First-principles data

* GaN, $\mathrm{Sn_{Ga}}$-$\mathrm{Fe_{Ga}}$ associate, charge +1, spin 5/2, about Cs symmetry, nucleus: Ga with 4 N at 1.94 to 1.95 Å, 3.19 Å from the atom with the most spin, mean of 2 alike: HSE ⁶⁹Ga nuclear quadrupole coupling eQV_zz/h -2.67 MHz, electric field gradient asymmetry parameter 0.53, local spin population from Voronoi analysis 0.009 electrons, site-projected net spin of s character (PAW sphere) 0.002 electrons, site-projected net spin of p character (PAW sphere) 0.004 electrons, atomic d spin population ρ$_{d}$ (PAW sphere) 0.004 electrons
* beta-Ga$_{2}$O$_{3}$ (space group No. 12), $\mathrm{Ti_{Ga}}$-$\mathrm{F_{O}}$ associate, charge +1, spin 1/2, on the O site with 3 Ga at a mean 1.91 Å and the Ga site with 6 O at a mean 2.00 Å, about C1 symmetry, nucleus: Ga with 6 O at 1.93 to 2.09 Å, 3.03 Å from the atom with the most spin: HSE ⁶⁹Ga nuclear quadrupole coupling eQV_zz/h 8.34 MHz, electric field gradient asymmetry parameter 0.66, local spin population from Voronoi analysis 0.007 electrons, site-projected net spin of s character (PAW sphere) 0.007 electrons, site-projected net spin of p character (PAW sphere) 0.002 electrons, atomic d spin population ρ$_{d}$ (PAW sphere) 0.001 electrons